DFT results

1. (101) surface of α-cristobalite SiO2 with 4.9 Q³ silanols per nm², reaction O-H* + GeCl4 + pyridine → O-GeCl3* + pyridine·HCl (first ligand exchange), slab area 1.63 nm² per cell: transition-state theory on HSE06-D3(BJ)//r²SCAN+rVV10 (remark: r2SCAN+rVV10 missed its lab check on barriers; the products lie above the transition state) log_10 k(100 °C) for barrier crossing by the adsorbed reactant (k in s⁻¹) 5.0, log_10 k(200 °C) for barrier crossing by the adsorbed reactant (k in s⁻¹) 6.4, log_10 k(300 °C) for barrier crossing by the adsorbed reactant (k in s⁻¹) 7.3, log_10 k(400 °C) for barrier crossing by the adsorbed reactant (k in s⁻¹) 7.9